crystal, space group, case, functional, average DOS within approximately ±0.4 eV of the Fermi level [states/eV per atom]
HfNb3O8, R-3m, "N substituting for O (site 1 of 4), 12.5% N", HISS, 0.630
AgCuIn4, Fmmm, "lithium substituting for copper, 1 out of 4", r2SCAN meta-GGA, 0.346
LaPt4Pd, P-6m2, "lithium substituting for palladium, 1 out of 6", DFT (PBEsol), 0.644
dizirconium carbide, P-3m1, -, TM, 0.805